Simulation summary

AgH3NI (P21/m, monoclinic) / r2SCAN / formation energy from the elements: -0.40 eV per atom